Computed values

Within r2SCAN+rVV10, the reaction RuO4 → RuO3* + O* at a full inhibitor layer of 1,2,4-triazole (bound by triazole → C2H3N3*; 3.8 per nm²), less one molecule per cell, on clean Ru(0001) (1.57 nm² surface unit cell) (remark: not checked against measurements; from a constrained structure, not a true saddle) is found to have a transition-state energy (relative to the separated reactants) of -5.10 eV and a shift of the transition-state energy by the inhibitor (inhibited less uninhibited surface, each at its best site) of 0.16 eV.

Within r2SCAN+rVV10, the reaction RuO4 → RuO4* (in which the surface's Si-N bond parts) at a full inhibitor layer of 2,2,6,6-tetramethyl-3,5-heptanedione (enol) (bound by Hthd + NH2* → C11H19O2* + NH3; 1.7 per nm²) on amorphous Si3N4 with 4.3 NH2 and 4.3 NH per nm² (1.16 nm² cell) (remark: not checked against measurements; a structure isn't fully relaxed; from a constrained structure, not a true saddle; its edge-sharing tetrahedra may be unusually reactive; its electronic state is in doubt; one patch of a glass that a learned potential made; other bonds change too; the slab has a lower form) is found to have a transition-state energy (relative to the separated reactants) of 2.95 eV, an activation barrier (from the adsorbed state) of 3.50 eV and a shift of the transition-state energy by the inhibitor (inhibited less uninhibited surface, each at its best site) of 2.55 eV.

Within r2SCAN+rVV10, the reaction [C4H10O2Si]H* + RuO4 → [C4H10O2Si]ORuO2(OH)* at a full inhibitor layer of butyltrihydroxysilane (bound by Si(nBu)(OH)3 + H* → SiC4H11O2* + H2O; 2.8 per nm²), less one molecule per cell, on amorphous SiO2 with 4.1 OH per nm² (1.45 nm² cell) (remark: not checked against measurements; an unconfirmed saddle; one patch of a glass that a learned potential made; the slab has a lower form) is found to have a transition-state energy (relative to the separated reactants) of 0.47 eV and an activation barrier (from the adsorbed state) of 1.20 eV.

Within rev-vdW-DF2//r2SCAN+rVV10, the reaction HfCl4 → HfCl3* + Cl* at a full inhibitor layer of butanoic acid (bound by nPrCOOH → C4H7O* + O* + ½ H2; 4.0 per nm²) on clean W(110) (1.48 nm² surface unit cell) (remark: not checked against measurements; a lower path may exist; from a constrained structure, not a true saddle; the inhibitors move aside, over an unknown barrier; the top may be a constrained point on the way into the layer) is found to have a transition-state energy (relative to the separated reactants) of -0.46 eV and a shift of the transition-state energy by the inhibitor (inhibited less uninhibited surface, each at its best site) of 2.16 eV.

Within rev-vdW-DF2//r2SCAN+rVV10, the reaction O-AlMe2* + O3 → O-AlMe(CH2-OOOH)* (oxidant's insertion; following O-H* + AlMe3 → O-AlMe2* + CH4; the grafted Al is bonded to one O and one OH of the surface) on hydroxylated (0001) surface of α-Al<sub>2</sub>O<sub>3</sub> with a bridging OH density of 15.3 nm⁻² (surface cell area 1.37 nm²) (remark: not checked against measurements; a higher saddle may lie on the way; one determinant describes ozone poorly) is found to have a transition-state energy (relative to the separated reactants) of 0.15 eV.

Within rev-vdW-DF2//r2SCAN+rVV10, the reaction O-H* + MoO2Cl2 → O-MoO2Cl* + HCl at a full inhibitor layer of trimethoxy(propyl)silane (bound by Si(nPr)(OMe)3 + H* → SiC5H13O2* + CH4O; 2.5 per nm²) on amorphous HfO<sub>2</sub> with 6.7 OH per 100 Å² of surface (1.19 nm² surface unit cell) (remark: not checked against measurements; from a constrained structure, not a true saddle; one patch of a glass that a learned potential made) is found to have a transition-state energy (relative to the separated reactants) of 1.07 eV, an activation barrier (from the adsorbed state) of 1.41 eV and a shift of the transition-state energy by the inhibitor (inhibited less uninhibited surface, each at its best site) of 1.87 eV.